compound	case	theory	remark	result
isolated I⁰–Ba⁰ atom pair	lowest electronic state found, relative to the separated-atom limit	scalar-relativistic ωB97M-V	not checked against measurements	E_int at R = 0.8 Å 812.3 eV; E_int at R = 0.9 Å 526.1 eV; E_int at R = 1 Å 348.2 eV; E_int at R = 1.1 Å 238.7 eV; E_int at R = 1.2 Å 168.0 eV; E_int at R = 1.3 Å 120.2 eV
isolated Sb⁰–Pb⁰ atom pair	lowest electronic state found, relative to the separated-atom limit	scalar-relativistic r2SCAN	not checked against measurements; lacks spin-orbit coupling, which matters here	E_int at R = 2 Å 2.979 eV; E_int at R = 2.2 Å -0.362 eV; E_int at R = 2.4 Å -1.633 eV
isolated Li⁰–O⁰ atom pair	lowest electronic state found, relative to the separated-atom limit	scalar-relativistic r2SCAN	not checked against measurements	E_int at R = 0.25 Å 396.6 eV; E_int at R = 0.3 Å 259.5 eV; E_int at R = 0.35 Å 175.7 eV; E_int at R = 0.4 Å 122.8 eV; E_int at R = 0.45 Å 88.65 eV; E_int at R = 0.5 Å 66.07 eV
an isolated pair of neutral Ru and Ir atoms	lowest electronic state found, relative to the separate atoms	scalar-relativistic ωB97M-V	not checked against measurements; lacks spin-orbit coupling, which matters here	E_int at R = 1.8 Å 0.266 eV; E_int at R = 2 Å -1.872 eV